Simulation summary

1. Al3Ge [P63/mmc], on the lattice of Ga3Ge: GGA-PBEsol density of states within about 0.2 eV of the Fermi level 0.491 states/eV per atom
2. NbRuSi [F-43m], in the unit cell of VRuSi: GGA-PBE density of states within about 0.2 eV of the Fermi level 1.086 states/eV per atom, mean Fermi velocity 3.507 10⁵ m/s
3. gamma′-Fe3PdN: r²SCAN density of states within about 0.2 eV of the Fermi level 0.639 states/eV per atom, spin polarisation near the Fermi level -79.78 %, largest spin moment on one atom 2.879 μB
4. NbMoS4, sheet, in-plane uniaxial ε = +1%, ⊥ shortest lattice translation: r²SCAN density of states within about 0.2 eV of the Fermi level 0.436 states/eV per atom
5. TiVO4 [I-4m2], -3.6% uniaxial deformation along [001], cell otherwise fixed: GGA-PBE (remark: doubtful: the average over energy may be far from the value at the Fermi level itself, and can even change the other way) density of states within about 0.2 eV of the Fermi level 0.512 states/eV per atom, spin polarisation near the Fermi level 90.89 %
6. TiMoN2 [P-6m2]: r2SCAN+D3(BJ)+SOC density of states within about 0.2 eV of the Fermi level 0.550 states/eV per atom, mean Fermi velocity 2.471 10⁵ m/s
7. CrPC [R-3m], pressure: 2 GPa: rev-vdW-DF2 density of states within about 0.2 eV of the Fermi level 0.668 states/eV per atom
8. In2PCl [R-3m]: r²SCAN density of states within about 0.2 eV of the Fermi level 0.351 states/eV per atom
9. CoPdGe2 [Pmn21], +1.5% uniaxial strain along [100]: PW91 density of states within about 0.2 eV of the Fermi level 0.400 states/eV per atom, energy relative to the unstrained cell 0.505 meV/atom, uniaxial stress, positive in tension 0.808 GPa
10. Ru2Ni [C2/m], -0.5% biaxial strain in the (001) plane: GGA-PBEsol density of states within about 0.2 eV of the Fermi level 1.184 states/eV per atom, energy relative to the unstrained cell 1.029 meV/atom, mean in-plane stress, positive in tension -2.494 GPa
11. NaCl-type LaO: GGA-PBEsol density of states within about 0.2 eV of the Fermi level 0.521 states/eV per atom
12. SrSbP [P4/nmm], +1.6% (001) biaxial strain: LAK (remark: doubtful: the k-mesh, or the interpolation on it, may be too coarse) density of states within about 0.2 eV of the Fermi level 0.109 states/eV per atom
13. CaTl2Si2 [P4mm], -0.5% (110) biaxial strain: r2SCAN+D3(BJ) (remark: doubtful) density of states within about 0.2 eV of the Fermi level 0.213 states/eV per atom
14. Cu4CoPtNi2 [P4/mmm]: GGA-PBE density of states within about 0.2 eV of the Fermi level 1.158 states/eV per atom, spin polarisation near the Fermi level -61.90 %, largest spin moment on one atom 1.689 μB
15. rock-salt TaC [Fm-3m]: GGA-PBE density of states within about 0.2 eV of the Fermi level 0.323 states/eV per atom, mean Fermi velocity 9.428 10⁵ m/s
16. Y2Re4SnGeC2 [Amm2]: SCAN density of states within about 0.2 eV of the Fermi level 0.610 states/eV per atom